Sm3Fe5O12 (Ia-3d): calculated and measured properties

Density
- expt.: 6.23 g/cm³ (garnet, X-ray density)
- expt.: 6.235 g/cm³ (garnet)
- calculated, r2SCAN+U: 6.21 g/cm³